DFT results

Q: What does HSE give for H at a substitutional site in diamond (C) (q = -1, 2S = 2, with off-center relaxation of H) (remark: its small supercell probably lowers the symmetry; from a small supercell, whose images affect the defect strongly)?
A: The closest H···C contact distance among C atoms adjacent to H or to its site before relaxation is 1.07 Å, the k_stretch(H–C) for the C closest to H among those adjacent to it or to its initial site is 30.2 eV/Å², the H–C distance for the 2nd to 3rd nearest C atoms among the neighbors of H and of its initial site is 1.92 Å, the longitudinal force constant between H and each of the 2nd to 3rd nearest C atoms neighboring it or its starting site is 0.3 eV/Å², the hydrogen–carbon separation for the 4th closest C in the combined coordination environment of H and its unrelaxed site is 1.92 Å and the H–C stretching force constant for the 4th nearest C among the neighbors of H and of its initial site is 1.2 eV/Å².